Computed values

crystal & symmetry & system & functional & density of states N(E) averaged over approximately E$_{F}$ ± 0.4 eV [states/eV per atom] \\
\hline
Ca$_{3}$Ni$_{6}$Cu$_{2}$Al & C2/m & neutral missing Ca atom (16-fold site), 36-atom cell & DFT-r2SCAN & 0.646 \\